DFT results

A Si dangling bond (backed by two Si and one Ge, a model of the Pb1 centre) near the interface of SiO2 on Si0.5Ge0.5(001) pseudomorphic to Si (1.0 Å into the Si0.5Ge0.5 from interface 1, total charge +1, reaction: Si-H + H in a bond of the channel → bare Si + H2) was studied in HISS (remark: one path at one site in one model; the reactants have a lower arrangement; the same calculation in HSE06 missed its lab check), where its initial-state energy relative to an isolated neutral dangling bond, gas-phase H2 and a hole at the valence-band maximum of Si0.5Ge0.5 equals 0.17 eV.